Calculated properties

compound & theory & remark & thermochemical threshold energy at 0 K [eV] \\
\hline
gas-phase dissociative electron attachment e⁻ + Ca(allyl)2 → Ca(allyl) + allyl⁻ & CCSD(T)//ωB97X-D3(BJ) & not checked against measurements & 2.10 \\